the aqueous cleavage of the Hf-O bond of Hf(OH)3-OZr(OH)3 (a cluster model of doped or mixed HfO2) by H2O2 (keeping its O-O bond), 3 further explicit waters, etchant at 1 mol/L, a path on which the metal first binds the new group | ωB97M-V/SMD//B3LYP-D4 (remark: this method missed its lab check; includes the metal's uptake of water; the metal may hold too few waters; forms with a further bridge, which can be much lower, were left out) | reactant complex (RC) electronic energy relative to infinitely separated reactants -150.6 kJ mol⁻¹ | ΔE‡_el (separated reactants → TS1, Hf-O bond formation) -139.3 kJ mol⁻¹ | Eel(INT1, bond intact, new non-water group on the metal) − Eel(separated reactants) -152.9 kJ mol⁻¹ | ΔEel of the H-transfer transition state TS3 vs. separated reactants -174.7 kJ mol⁻¹